RuTi (space group Pm-3m), Ir impurity, element-rich limits at μ_i = μ_i(pure element) or where a vacancy formation energy reaches zero, other compounds neglected by optB86b-vdW on r2SCAN geometries (remark: the same calculation in r2SCAN missed its lab check; this route is in doubt) => equilibrium activation energy of diffusion by Ru vacancies, from its most stable site (Ru-rich) 6.98 eV, equilibrium activation energy of diffusion by Ti vacancies, from its most stable site (Ru-rich) 5.66 eV, equilibrium activation energy of diffusion by Ru vacancies, from its most stable site (Ti-rich) 5.45 eV, equilibrium activation energy of diffusion by Ti vacancies, from its most stable site (Ti-rich) 10.24 eV
NbBr5 on CH3-covered, Si-terminated NbSi2(10-12) (CH3 coverage 6.5 nm⁻²), cell cross-section 1.53 nm^2 by optB88-vdW//rev-vdW-DF2 (remark: the same calculation in rev-vdW-DF2 missed its lab check on clean surfaces; the surface itself rearranges; includes a transfer of charge that depends on the cell, and is probably overstated; it may split as it lands; may include a further rebuilding of the surface) => adsorption energy (negative if bound) -1.26 eV
monoclinic Ga2O3, S(O), charge +1, spin 1/2, on the O site with 3 Ga at a mean 1.91 Å, about C1 symmetry, nucleus: Ga with 4 O at 1.82 to 1.87 Å, 2.98 Å from the atom with the most spin by r2SCAN on HSE06 geometries (remark: this charge is never the stable one; the isotropic part lacks core polarization; in a test radical the isotropic part was over 25% off the all-electron value) => isotropic ⁶⁹Ga hyperfine coupling a -36.0 MHz, axial ⁶⁹Ga hyperfine coupling b (A∥ = a + 2b) -0.96 MHz
cyclo[CH2CH2CHCHCH2CHCHCH]* + O* → cyclo[CCH2CH2CHCHCHCH2CH]* + OH* on Ir(100) by harmonic transition-state theory on rev-vdW-DF2 (remark: this method missed its lab check on barriers) => log10 of the forward rate constant in s⁻¹ (200 °C, per site at unit coverages) 7.1, log10 of the forward rate constant in s⁻¹ (300 °C, per site at unit coverages) 8.1, log10 of the forward rate constant in s⁻¹ (400 °C, per site at unit coverages) 8.8, log10 of the backward rate constant in s⁻¹ (300 °C, per site at unit coverages) 6.5
CoCl2(10-14) with a single CoCl2 unit added, reaction CoH* + Cl* + H2(g) → CoH2* + HCl(g) at the added Co atom (originally bonded to 4 Cl), 1.49 nm^2 surface supercell by rev-vdW-DF2//r2SCAN+rVV10 (remark: not checked against measurements; a state may be metastable; another spin state is close in energy; its electronic state is in doubt) => reaction energy of the ligand's uptake 0.16 eV
gaseous SiMe3(Me-amd), name: (N,N'-dimethylacetamidinato)trimethylsilane by G0W0@ωB97X-D3(BJ)//ωB97X-D3(BJ) (remark: not checked against measurements) => binding energy of occupied level 16 (counted from the highest, with levels of like energy grouped) 21.2 eV, binding energy of occupied level 17 (counted from the highest, with levels of like energy grouped) 21.7 eV, binding energy of occupied level 18 (counted from the highest, with levels of like energy grouped) 22.8 eV, binding energy of occupied level 19 (counted from the highest, with levels of like energy grouped) 23.6 eV, binding energy of occupied level 20 (counted from the highest, with levels of like energy grouped) 26.7 eV, binding energy of occupied level 21 (counted from the highest, with levels of like energy grouped) 28.9 eV
a Si dangling bond (backed by two O and one Si) with added SH near the interface of SiO2 on Si(001) (model 2), 0.9 Å into the amorphous SiO2 from interface 1 by HSE (remark: one site in one model; its depth differs with its charge) => net spin moment (charge state 0) 0.00 μB
pristine AlN (10-10) facet, Cl atom (in Cl3Ti; bonded to Ti, and to Al of the surface; Cl-Ti 2.49 Å, Cl-surface Al 2.27 Å) of the adsorbed product of the step TiCl4 → TiCl3* + Cl*, 1.08 nm⁻² coverage by r2SCAN+rVV10 (remark: the product may have lower forms) => height above the adsorbate-free surface's top heavy atom 2.0 Å
InGaZnO4, O PKA, layered, Ga/Zn-ordered structure, axes b < a < c, bonded to 3 In and 1 Zn, 182-atom cell at 0 K, kicked along [0.54 -0.85 1], 38° from pointing at a bonded neighbour, on a line that passes 0.7 Å from the O atom 4.7 Å ahead, one trajectory after a recoil of 18.8 eV by HSE06 on r2SCAN geometries (remark: not checked against measurements) => energy stored in the relaxed damage 6.12 eV
(101)-oriented alpha-cristobalite SiO2 with 4.9 Q3 Si-OH surface sites per nm², band of the Si-O stretch of O bonded to Mo and Si (mixed with the Mo-O stretch of O bonded to Mo and Si; one mode per cell) at the reacting site after the step O-MoCl4* + H2S → O-MoCl3(SH)* + HCl (earlier: MoCl5 binds at O-H and loses Cl as HCl), supercell cross-section 1.6 nm² by r2SCAN+rVV10 (remark: not checked against measurements; the product may have lower forms) => infrared intensity (per cell, field normal to the surface) 480 km/mol
a parallel bilayer of GaS sliding from AbbA BccB to AbbA CaaC stacking, at -4% biaxial strain, sites lettered from the bottom, anions in capitals by r2SCAN+rVV10 (remark: not checked against measurements) => lattice constant (fixed at the lone layer's with this strain) 3.433 Å, change in the electrostatic potential step (vacuum above minus below) 24.6 mV, switchable 2D polarization (half the magnitude of the change in the vertical dipole per area) 0.109 pC/m, interlayer binding energy 16.09 meV/Å², sliding barrier 10.57 meV per unit cell, sliding barrier per area 1.035 meV/Å²
amorphous Ga-Zn mixed oxide with a molar Ga-to-Zn ratio of 1:2, O atom (bonded to 1 Ga and 3 Zn; 3.06 Å from the defect) at an O vacancy holding one H (charge -1; as H on metal; the missing O was bonded to 1 Ga and 2 Zn; nearest metals Zn at 1.3 Å, Zn at 2.0 Å, Ga at 2.7 Å, Ga at 3.2 Å and Ga at 3.4 Å) by HSE06 on r2SCAN geometries (remark: such values missed their lab check; a learned potential made the glass; metals trap two of the electrons, and in HSE06 such forms are almost never as stable as charge +1; the sign means little, as η is near 1) => quadrupole coupling C_Q of ¹⁷O -1.16 MHz
wurtzite GaN (space group P6_3mc), Mo(i), charge +2, spin 1, about Cs symmetry, nucleus: N with 4 Ga at 1.99 to 2.06 Å and 1 Mo at 2.25 Å, 2.25 Å from the atom with the most spin, mean of 2 alike by r2SCAN on HSE06 geometries (remark: in a test radical the isotropic part was over 25% off the all-electron value) => isotropic ¹⁴N hyperfine coupling a 3.36 MHz, axial ¹⁴N hyperfine coupling b (A∥ = a + 2b) 1.29 MHz
Si2CN4 (space group Aea2), Bi(C) by HSE (remark: this charge state isn't settled) => distance from the Bi atom to its nearest neighbour, N (charge +1) 2.09 Å, displacement of the Bi atom from the lattice site (charge +1) 1.58 Å, distance from the Bi atom to its nearest neighbour, N (charge 0) 2.04 Å, displacement of the Bi atom from the lattice site (charge 0) 1.17 Å, distance from the Bi atom to its nearest neighbour, N (charge -1) 1.99 Å, displacement of the Bi atom from the lattice site (charge -1) 1.04 Å
the aqueous cleavage of the Ge-Ge bond of GeH2(GeH3)-GeH3 (a cluster model of germanium) by water, 1 further explicit water, in pure water, direct path with no adduct by r2SCAN-D4/SMD//B3LYP-D4 (remark: this method missed its lab check; a lower path may exist; ωB97M-V's barriers for Ge and SiGe are far above those from measured etch rates) => Gibbs energy barrier at 25 °C (largest rise from the reactants or any minimum reached first) 183.2 kJ/mol, log10 of the Eyring rate per bond in s⁻¹ (25 °C, in pure water) -19.3
SiO2 on diamond(111), Si atom (bonded to 4 O at 1.60 to 1.61 Å; 1.3 Å into the amorphous SiO2 from the interface) in a stack by PBEsol ΔSCF on HSE06 geometries (remark: atoms' shifts narrowly missed their lab check; one small model of the interface; the frozen core made Si's shifts 12% too large in test molecules) => core-level Si 2p binding-energy shift (relative to the mean line inside the amorphous SiO2) -1.58 eV, initial-state part of the Si 2p shift (relative to the mean line inside the amorphous SiO2) -1.23 eV, final-state (screening) part of the Si 2p shift (relative to the mean line inside the amorphous SiO2) -0.35 eV